DFT results

Task: estimate the SevenNet-l3i5 (machine-learned potential) result for Mn16SiGe (space group C2/m).
Answer: E_form -0.04 eV atom⁻¹

Task: estimate the PBEsol result for intermetallic RuPt (space group P4/nmm).
Answer: E_form -0.04 eV atom⁻¹

Task: estimate the r²SCAN result for titanium tungsten silicide (TiWSi4) (space group C2/m).
Answer: E_form -0.20 eV atom⁻¹

Q: What does LDA give for tantalum niobium carbide (Ta3NbC5) (space group Cm) (remark: doubtful: it includes the strain energy of another functional's geometry)?
A: The E_form is -0.14 eV atom⁻¹.